Relaxed structures from a DFT study of one Zn atom on free-standing monolayer 1H-MoTe2 with O in place of one Te of the upper face

They can include metastable forms and reference structures, such as a clean host or a free molecule. Learned potentials proposed many of the starting structures, and made any amorphous part.

A slab (Mo21OTe41Zn), relaxed in r2SCAN+rVV10:
64
Lattice="15.928 3.0653 0 -10.6187 12.2614 0 0 0 18" pbc="T T F"
Te 5.28 15.312 6.393
Te -1.805 3.03 6.718
Te 1.751 3.025 6.72
Te 5.294 3.054 6.749
Te 12.376 3.072 6.72
Te -0.026 6.115 6.74
Te 10.579 6.125 6.749
Te -5.341 9.178 6.74
Te 5.277 9.167 6.749
Te -0.03 12.25 6.74
Te 7.023 12.25 6.72
Te -7.122 12.262 6.718
Te 3.531 12.25 6.718
Te 8.832 3.055 6.768
Te -3.568 6.108 6.765
Te 3.509 6.102 6.768
Te 7.05 6.116 6.776
Te -1.799 9.181 6.766
Te 1.746 9.185 6.764
Te 8.809 9.189 6.768
Te -3.575 12.249 6.764
Mo 1.565 0.9 8.416
Mo 14.309 3.973 8.415
Mo 5.276 13.473 8.415
Mo 5.251 1.022 8.538
Mo -0.027 4.044 8.51
Mo 3.511 4.032 8.541
Mo 10.624 4.093 8.541
Mo 12.36 7.104 8.538
Mo -7.134 10.214 8.51
Mo 3.539 10.22 8.538
Mo 7.015 10.222 8.541
Mo 1.763 13.284 8.509
Mo 7.054 4.066 8.565
Mo -5.344 7.147 8.554
Mo -1.788 7.122 8.552
Mo 1.735 7.128 8.554
Mo 5.273 7.136 8.565
Mo 8.822 7.144 8.565
Mo -3.587 10.2 8.552
Mo -0.022 10.219 8.551
Mo -1.788 13.268 8.554
O 5.28 15.311 9.409
Te -1.744 2.927 10.287
Te 1.687 2.918 10.287
Te 8.858 3.053 10.345
Te 12.5 3.069 10.287
Te -3.563 6.091 10.337
Te -0.026 6.072 10.337
Te 3.494 6.08 10.345
Te -5.378 9.2 10.337
Te -1.799 9.181 10.339
Te 1.759 9.198 10.336
Te 8.798 9.213 10.345
Te -7.242 12.26 10.287
Te -3.593 12.253 10.337
Te 0.007 12.27 10.337
Te 3.589 12.355 10.287
Te 6.963 12.359 10.287
Te 5.272 3.037 10.358
Te 7.05 6.116 10.36
Te 10.605 6.115 10.358
Te 5.273 9.195 10.358
Zn 5.279 15.312 11.607

A slab (Mo21OTe41Zn), relaxed in r2SCAN+rVV10:
64
Lattice="15.928 3.0653 0 -10.6187 12.2614 0 0 0 18" pbc="T T F"
Zn -7.143 10.243 5.827
Te 15.899 3.081 8.184
Te -1.803 3.056 8.533
Te 1.75 3.051 8.536
Te 12.382 3.103 8.537
Te -0.023 6.146 8.549
Te -5.327 9.2 8.537
Te -7.123 12.308 8.525
Te -0.026 12.279 8.548
Te 3.535 12.284 8.534
Te 7.008 12.274 8.529
Te 5.298 3.084 8.564
Te 8.835 3.084 8.581
Te -3.566 6.134 8.573
Te 3.511 6.129 8.581
Te 7.052 6.143 8.59
Te 10.582 6.152 8.563
Te -1.792 9.211 8.574
Te 1.754 9.213 8.576
Te 5.28 9.193 8.564
Te 8.812 9.211 8.572
Te -3.566 12.282 8.567
Mo 1.552 0.922 10.234
Mo 14.322 3.997 10.235
Mo 5.276 13.52 10.236
Mo -0.026 4.078 10.319
Mo -7.128 10.242 10.291
Mo 1.763 13.312 10.32
Mo 5.265 1.048 10.351
Mo 3.513 4.06 10.356
Mo 7.059 4.094 10.379
Mo 10.624 4.12 10.357
Mo 12.362 7.135 10.353
Mo -5.345 7.172 10.361
Mo -1.787 7.153 10.359
Mo 1.737 7.157 10.366
Mo 5.274 7.162 10.379
Mo 8.825 7.173 10.377
Mo -3.581 10.235 10.357
Mo -0.017 10.249 10.362
Mo 3.543 10.25 10.354
Mo 7.025 10.242 10.355
Mo -1.783 13.295 10.364
O 15.9 3.081 11.183
Te 1.689 2.949 12.094
Te -1.744 2.962 12.094
Te 12.499 3.098 12.094
Te -3.562 6.125 12.147
Te -0.027 6.103 12.148
Te -5.381 9.234 12.133
Te -1.797 9.212 12.146
Te 1.761 9.226 12.149
Te -7.232 12.28 12.081
Te -3.585 12.279 12.149
Te 0.011 12.298 12.149
Te 3.591 12.382 12.095
Te 6.977 12.385 12.08
Te 5.275 3.062 12.168
Te 8.861 3.079 12.16
Te 3.494 6.108 12.159
Te 7.053 6.144 12.173
Te 10.607 6.144 12.169
Te 5.279 9.223 12.169
Te 8.805 9.24 12.159

A slab (Mo21OTe41Zn), relaxed in r2SCAN+rVV10:
64
Lattice="15.928 3.0653 0 -10.6187 12.2614 0 0 0 18" pbc="T T F"
Zn 5.306 12.988 5.744
Te -0.002 0.05 8.251
Te -1.779 3.079 8.617
Te 1.779 3.073 8.62
Te 5.321 3.107 8.646
Te 12.405 3.129 8.616
Te 0.001 6.168 8.63
Te 10.606 6.177 8.645
Te -5.31 9.231 8.631
Te 5.304 9.217 8.64
Te -7.097 12.318 8.613
Te -0.007 12.303 8.631
Te 3.547 12.301 8.611
Te 7.06 12.3 8.613
Te 8.858 3.108 8.665
Te -3.542 6.161 8.658
Te 3.536 6.154 8.663
Te 7.077 6.167 8.674
Te -1.771 9.234 8.66
Te 1.773 9.234 8.657
Te 8.837 9.239 8.662
Te -3.548 12.304 8.66
Mo 1.579 0.942 10.315
Mo 14.349 4.015 10.315
Mo 5.302 13.535 10.292
Mo 5.28 1.075 10.436
Mo -3.543 4.094 10.436
Mo 0 4.101 10.4
Mo 3.54 4.087 10.439
Mo 10.649 4.146 10.439
Mo -5.318 7.202 10.447
Mo -1.76 7.175 10.444
Mo 1.76 7.178 10.448
Mo -7.098 10.27 10.402
Mo -3.559 10.253 10.446
Mo 0.006 10.273 10.444
Mo 3.565 10.268 10.433
Mo 7.043 10.27 10.437
Mo -1.761 13.32 10.45
Mo 1.783 13.339 10.402
Mo 7.081 4.118 10.463
Mo 5.299 7.189 10.461
Mo 8.85 7.196 10.462
O -0.002 0.028 11.255
Te -1.719 2.982 12.173
Te 1.715 2.972 12.173
Te 8.885 3.104 12.243
Te 12.524 3.121 12.175
Te -3.536 6.148 12.231
Te -0.001 6.123 12.232
Te 3.519 6.134 12.241
Te -1.77 9.233 12.231
Te 1.784 9.249 12.231
Te -5.35 9.254 12.232
Te 8.825 9.267 12.24
Te -7.212 12.312 12.176
Te -3.564 12.304 12.233
Te 0.035 12.322 12.233
Te 3.618 12.407 12.164
Te 6.988 12.412 12.164
Te 5.298 3.089 12.254
Te 7.076 6.169 12.256
Te 10.632 6.168 12.253
Te 5.3 9.248 12.251

A slab (Mo21OTe41Zn), relaxed in r2SCAN+rVV10:
64
Lattice="15.928 3.0653 0 -10.6187 12.2614 0 0 0 18" pbc="T T F"
Zn 1.819 13.32 5.827
Te 0.031 0.019 8.183
Te -1.747 3.059 8.533
Te 1.807 3.052 8.537
Te 12.436 3.121 8.528
Te 0.029 6.145 8.548
Te -5.284 9.209 8.548
Te -7.07 12.295 8.533
Te 0.013 12.275 8.538
Te 3.603 12.277 8.525
Te 7.077 12.286 8.535
Te 5.347 3.087 8.564
Te 8.881 3.09 8.572
Te -3.516 6.137 8.576
Te 3.564 6.133 8.581
Te 7.104 6.148 8.59
Te 10.632 6.158 8.563
Te -1.745 9.209 8.575
Te 1.802 9.209 8.568
Te 5.332 9.197 8.563
Te 8.863 9.222 8.58
Te -3.522 12.283 8.574
Mo 1.611 0.926 10.234
Mo 14.381 3.999 10.234
Mo 5.334 13.523 10.233
Mo 0.029 4.08 10.319
Mo -7.073 10.245 10.318
Mo 1.816 13.314 10.29
Mo 5.308 1.054 10.353
Mo -3.513 4.069 10.352
Mo 3.566 4.066 10.357
Mo 7.109 4.098 10.378
Mo 10.667 4.122 10.354
Mo -5.289 7.18 10.365
Mo -1.734 7.152 10.361
Mo 1.788 7.158 10.365
Mo 5.327 7.167 10.379
Mo 8.876 7.178 10.379
Mo -3.53 10.233 10.36
Mo 0.037 10.246 10.358
Mo 3.586 10.244 10.351
Mo 7.07 10.255 10.355
Mo -1.734 13.304 10.362
O 0.028 0.018 11.182
Te -1.69 2.96 12.094
Te 1.744 2.954 12.094
Te 12.549 3.093 12.079
Te -3.509 6.124 12.148
Te 0.027 6.103 12.149
Te -5.32 9.233 12.148
Te -1.742 9.213 12.146
Te 1.809 9.227 12.149
Te -7.181 12.291 12.094
Te -3.532 12.284 12.147
Te 0.071 12.305 12.133
Te 3.634 12.386 12.08
Te 7.02 12.39 12.093
Te 5.327 3.069 12.17
Te 8.911 3.082 12.159
Te 3.546 6.114 12.159
Te 7.105 6.147 12.173
Te 10.659 6.144 12.168
Te 5.325 9.228 12.168
Te 8.853 9.247 12.158

A slab (Mo21OTe41Zn), relaxed in r2SCAN+rVV10:
64
Lattice="15.928 3.0653 0 -10.6187 12.2614 0 0 0 18" pbc="T T F"
Te -0.093 0.226 6.721
Te 1.762 3.272 6.963
Te 7.224 12.036 7.016
Te -1.829 3.147 7.089
Te -0.027 6.219 7.137
Te -5.189 9.111 7.064
Te -7.238 12.214 7.127
Te 5.283 3.037 7.162
Te -3.544 6.109 7.179
Te 7.069 6.098 7.235
Te 10.608 6.066 7.208
Te 3.534 6.162 7.211
Te 8.871 9.106 7.2
Te -1.736 9.234 7.238
Te 5.244 9.177 7.249
Te -3.568 12.242 7.187
Te 8.855 3.025 7.26
Te 12.404 3.003 7.305
Te 1.813 9.277 7.293
Te 0.057 12.269 7.285
Te 3.903 12.433 7.742
Mo -9.378 11.04 8.61
Mo 1.518 1.326 8.735
Mo 3.474 4.045 8.935
Mo -0.019 4.13 8.886
Mo 14.271 4.225 8.871
Mo -6.94 9.972 8.864
Mo -5.4 13.245 8.926
Mo 7.026 4.036 9.006
Mo -5.288 7.147 8.97
Mo -1.792 7.143 8.98
Mo 1.718 7.144 8.994
Mo 5.304 7.13 9.03
Mo 8.877 7.1 9.018
Mo 12.381 7.133 8.978
Mo 7.069 10.075 8.991
Mo -3.595 10.198 8.983
Mo -1.816 13.22 9.033
Mo 10.627 4.085 9.051
Mo 0.002 10.24 9.079
Mo 3.564 10.134 9.183
Mo 1.686 13.242 9.207
O 0.026 0.211 9.749
Zn 4.261 13.915 10.025
Te -7.395 12.183 10.495
Te 6.929 12.261 10.588
Te 5.21 2.987 10.749
Te -1.721 3.081 10.75
Te 1.671 3.072 10.747
Te 8.817 3.029 10.805
Te 12.497 3.168 10.828
Te -3.548 6.105 10.778
Te -0.043 6.103 10.764
Te 3.498 6.072 10.762
Te 7.077 6.072 10.803
Te 10.638 6.125 10.829
Te -5.319 9.149 10.82
Te -1.823 9.18 10.792
Te 8.877 9.169 10.789
Te -3.675 12.237 10.774
Te 1.704 9.095 10.877
Te 5.362 9.108 10.886
Te -0.127 12.24 10.931
Te 3.293 11.987 11.279

A slab (Mo21OTe41Zn), relaxed in r2SCAN+rVV10:
64
Lattice="15.928 3.0653 0 -10.6187 12.2614 0 0 0 18" pbc="T T F"
Te 0.054 0.193 6.944
Te 3.209 11.948 6.912
Te 1.765 3.262 7.202
Te -0.174 12.225 7.237
Te -1.801 3.146 7.278
Te 12.371 3.151 7.28
Te 10.597 6.123 7.348
Te -0.065 6.156 7.335
Te -5.256 9.116 7.311
Te 1.659 9.086 7.273
Te 5.344 9.14 7.329
Te 5.265 3.028 7.392
Te 8.801 3.036 7.384
Te -3.565 6.108 7.38
Te 3.528 6.14 7.389
Te 7.082 6.098 7.396
Te 8.892 9.148 7.379
Te -1.827 9.182 7.379
Te -3.645 12.23 7.378
Te 7.086 12.151 7.399
Te -7.227 12.196 7.471
Zn 4.127 13.777 8.361
Mo 1.62 13.241 8.944
Mo 1.548 1.367 9.042
Mo 14.312 4.185 9.014
Mo 3.459 10.091 9.012
Mo -0.025 4.104 9.113
Mo 10.618 4.088 9.124
Mo -0.012 10.232 9.102
Mo -9.32 11.107 9.092
Mo 3.473 4.061 9.158
Mo 7.032 4.057 9.183
Mo -5.29 7.144 9.2
Mo -1.803 7.128 9.17
Mo 1.695 7.135 9.153
Mo 5.307 7.14 9.165
Mo 8.877 7.12 9.186
Mo 12.385 7.116 9.154
Mo -6.899 9.978 9.204
Mo 7.12 10.09 9.177
Mo -3.6 10.197 9.185
Mo -1.837 13.218 9.151
Mo -5.376 13.262 9.195
O 0.065 0.309 9.99
Te 3.758 12.355 10.494
Te 12.52 3.028 10.775
Te -1.743 3.006 10.93
Te 8.859 3.028 10.93
Te 3.504 6.13 10.939
Te -1.755 9.208 10.93
Te 1.754 9.218 10.914
Te 5.244 9.201 10.916
Te -7.326 12.231 10.853
Te 0.03 12.272 10.897
Te 5.244 3.04 10.975
Te 1.687 3.124 11.023
Te -3.534 6.074 10.977
Te -0.039 6.119 10.962
Te 7.067 6.111 10.969
Te 10.638 6.068 10.968
Te 8.874 9.145 11.005
Te -3.602 12.245 10.981
Te 7.101 12.204 10.963
Te -5.23 9.127 11.088

A slab (Mo21OTe41Zn), relaxed in r2SCAN+rVV10:
64
Lattice="15.928 3.0653 0 -10.6187 12.2614 0 0 0 18" pbc="T T F"
Te 1.829 3.197 7.12
Te -6.944 12.243 7.12
Te 5.344 3.091 7.231
Te 8.862 3.075 7.213
Te 12.379 3.05 7.24
Te 3.581 6.206 7.202
Te 7.109 6.179 7.236
Te -1.78 9.157 7.232
Te 1.764 9.191 7.223
Te -3.486 12.238 7.192
Te -0.014 12.231 7.219
Te 3.522 12.263 7.238
Te -1.756 2.946 7.318
Te -3.544 6.087 7.277
Te -0.009 6.096 7.276
Te 10.639 6.148 7.29
Te -5.332 9.19 7.291
Te 8.833 9.241 7.282
Te 5.335 9.251 7.274
Te 6.989 12.348 7.317
Te 0.134 0.08 7.355
Mo 2.12 1.227 8.902
Mo 0.057 4.017 9.047
Mo 7.117 4.123 9.012
Mo 10.602 4.064 9.043
Mo 3.549 4.177 8.988
Mo 1.798 7.159 9.024
Mo 5.332 7.184 9.038
Mo -3.513 10.229 9.031
Mo -0.014 10.186 9.025
Mo 3.504 10.218 9.043
Mo -5.238 13.245 8.986
Mo -1.77 13.284 9.012
Mo 1.73 13.256 9.025
Mo 14.104 3.907 9.105
Mo -3.496 4.057 9.093
Mo -5.307 7.132 9.077
Mo -1.789 7.136 9.054
Mo 8.848 7.187 9.066
Mo -7.107 10.303 9.053
Mo 7.081 10.289 9.092
Mo 5.126 13.329 9.107
O 4.564 14.897 10.385
Zn 0.781 0.462 10.803
Te 1.863 3.138 10.847
Te 5.332 3.082 10.755
Te 8.829 3.059 10.827
Te 0.016 6.105 10.808
Te 7.085 6.143 10.841
Te 10.62 6.116 10.847
Te 3.566 6.167 10.832
Te -5.315 9.221 10.819
Te -1.774 9.181 10.84
Te 1.748 9.176 10.835
Te 5.299 9.225 10.843
Te -0.03 12.234 10.817
Te -6.977 12.309 10.85
Te -3.509 12.264 10.826
Te -1.705 2.932 10.857
Te 12.293 2.996 10.875
Te -3.527 6.109 10.876
Te 8.84 9.226 10.88
Te 3.432 12.213 10.877
Te 6.998 12.394 10.86

A slab (Mo21OTe41Zn), relaxed in r2SCAN+rVV10:
64
Lattice="15.928 3.0653 0 -10.6187 12.2614 0 0 0 18" pbc="T T F"
Te -10.605 12.252 5.807
Zn -10.594 12.246 8.188
Te 1.764 2.943 8.587
Te -1.709 2.954 8.58
Te 5.333 3.041 8.602
Te 8.908 3.059 8.605
Te 12.521 3.077 8.587
Te -3.511 6.093 8.606
Te 0.029 6.084 8.599
Te 3.554 6.082 8.605
Te 7.104 6.116 8.606
Te 10.651 6.12 8.602
Te -5.315 9.193 8.599
Te -1.745 9.181 8.601
Te 1.812 9.196 8.606
Te 5.326 9.186 8.602
Te 8.849 9.207 8.605
Te -7.156 12.263 8.58
Te -3.537 12.255 8.605
Te 0.05 12.267 8.599
Te 3.629 12.326 8.58
Te 7.026 12.327 8.587
Mo 1.54 0.849 10.338
Mo 14.447 3.931 10.338
Mo 5.324 13.567 10.338
Mo -3.486 4.027 10.394
Mo 0.026 4.002 10.376
Mo 3.542 4.018 10.395
Mo 7.118 4.068 10.4
Mo 10.701 4.081 10.395
Mo -5.296 7.138 10.393
Mo -1.742 7.124 10.39
Mo 1.799 7.128 10.393
Mo 5.323 7.127 10.399
Mo 8.869 7.152 10.4
Mo -7.116 10.237 10.377
Mo -3.529 10.207 10.39
Mo 0.035 10.213 10.39
Mo 7.067 10.249 10.395
Mo 3.589 10.251 10.393
Mo -5.339 13.266 10.393
Mo -1.739 13.278 10.393
Mo 1.854 13.304 10.376
O -10.594 12.246 11.378
Te -1.694 2.921 12.164
Te 1.747 2.909 12.158
Te 5.33 3.036 12.188
Te 8.914 3.056 12.187
Te 12.56 3.08 12.158
Te -3.509 6.094 12.179
Te 0.027 6.074 12.171
Te 3.549 6.078 12.187
Te 7.104 6.116 12.193
Te 10.657 6.119 12.188
Te -5.322 9.2 12.171
Te -1.745 9.181 12.179
Te 1.811 9.197 12.178
Te 5.324 9.192 12.188
Te 8.848 9.213 12.187
Te -7.192 12.266 12.165
Te -3.537 12.253 12.178
Te 0.06 12.269 12.171
Te 3.65 12.355 12.164
Te 7.005 12.359 12.158

A slab (Mo21OTe41Zn), relaxed in r2SCAN+rVV10:
64
Lattice="15.928 3.0653 0 -10.6187 12.2614 0 0 0 18" pbc="T T F"
Te -1.947 3.626 6.865
Te 5.409 15.01 6.945
Te 1.906 3.078 7.25
Te 0.041 6.374 7.227
Te -7.013 12.227 7.307
Te 5.355 3.077 7.387
Te 12.449 3.074 7.415
Te 7.075 6.129 7.433
Te 10.573 6.117 7.356
Te 3.556 6.177 7.409
Te -3.595 6.306 7.351
Te -5.296 9.226 7.391
Te 5.316 9.187 7.437
Te 8.856 9.181 7.445
Te -1.771 9.291 7.412
Te 1.797 9.265 7.427
Te 7.138 12.151 7.353
Te -3.528 12.296 7.427
Te 0.003 12.282 7.413
Te 8.885 3.068 7.451
Te 3.534 12.237 7.459
Zn -0.417 2.007 7.853
Mo 1.694 0.8 8.986
Mo -3.613 4.185 9.045
Mo 0.014 4.354 8.951
Mo -1.741 7.201 9.142
Mo 5.444 13.319 9.093
Mo 5.269 1.04 9.185
Mo 3.56 4.087 9.151
Mo 7.081 4.085 9.223
Mo 10.695 4.117 9.2
Mo 8.862 7.126 9.218
Mo -5.313 7.213 9.218
Mo 1.757 7.199 9.186
Mo 5.316 7.157 9.233
Mo -7.087 10.221 9.16
Mo 3.574 10.208 9.246
Mo 7.08 10.201 9.231
Mo -3.565 10.255 9.216
Mo 0.011 10.258 9.227
Mo -1.748 13.278 9.237
Mo 1.717 13.301 9.237
Mo 14.315 3.402 9.341
O -10.433 12.06 10.042
Te -1.717 2.892 10.572
Te 1.634 2.966 10.739
Te -3.503 6.126 10.936
Te -7.205 12.282 10.928
Te 5.267 3.07 10.994
Te 8.893 3.093 10.997
Te -0.012 6.131 10.952
Te 3.503 6.102 10.979
Te 7.091 6.122 11.027
Te 10.71 6.17 10.967
Te -5.34 9.24 11.012
Te -1.78 9.206 10.985
Te 1.778 9.211 11.024
Te 8.869 9.191 11.013
Te -3.578 12.298 11.006
Te 3.638 12.349 10.95
Te 7.08 12.298 10.995
Te 12.388 3.029 11.135
Te 5.324 9.185 11.051
Te -0.002 12.258 11.059

A slab (Mo21OTe41Zn), relaxed in r2SCAN+rVV10:
64
Lattice="15.928 3.0653 0 -10.6187 12.2614 0 0 0 18" pbc="T T F"
Te 15.663 3.312 6.941
Te 7.429 11.832 6.869
Te -5.124 9.136 7.232
Te -7.036 12.389 7.248
Te -1.857 3.175 7.333
Te 1.735 3.157 7.293
Te 5.308 3.11 7.395
Te -3.514 6.126 7.41
Te 3.516 6.14 7.41
Te 10.6 6.111 7.44
Te -0.007 6.183 7.383
Te 8.939 9.07 7.37
Te -1.727 9.218 7.421
Te 1.764 9.24 7.443
Te 5.251 9.165 7.359
Te -3.525 12.276 7.407
Te -0.032 12.286 7.422
Te 3.532 12.321 7.42
Te 8.826 3.082 7.466
Te 12.317 3.081 7.469
Te 7.069 6.131 7.453
Zn -9.122 10.911 7.847
Mo 1.499 1.083 8.977
Mo -6.884 10.119 8.957
Mo -0.038 4.104 9.14
Mo 14.226 4.204 9.087
Mo 7.089 10.121 9.056
Mo 5.281 1.051 9.153
Mo 3.49 4.062 9.177
Mo 7.037 4.09 9.244
Mo 8.864 7.137 9.246
Mo -5.289 7.183 9.154
Mo -1.762 7.164 9.209
Mo 1.753 7.157 9.207
Mo 5.273 7.164 9.21
Mo 12.363 7.159 9.223
Mo -3.546 10.209 9.182
Mo -0.008 10.27 9.238
Mo 3.571 10.268 9.197
Mo 1.718 13.242 9.245
Mo -1.795 13.287 9.241
Mo 10.584 4.121 9.264
Mo 4.763 13.77 9.34
O -0.117 0.273 10.038
Te 6.916 12.41 10.581
Te -7.278 12.214 10.74
Te 1.681 2.968 10.916
Te 5.237 3.033 10.999
Te -1.753 3.062 10.989
Te 8.816 3.07 11.049
Te 12.49 3.119 10.953
Te -0.007 6.112 10.99
Te 3.508 6.104 10.993
Te 7.042 6.147 11.025
Te -3.558 6.158 10.993
Te -5.352 9.215 10.958
Te -1.785 9.212 11.006
Te 1.793 9.219 10.99
Te 5.35 9.246 10.964
Te 8.825 9.26 10.952
Te -3.623 12.258 10.984
Te 10.613 6.153 11.067
Te -0.049 12.285 11.066
Te 3.473 12.282 11.131
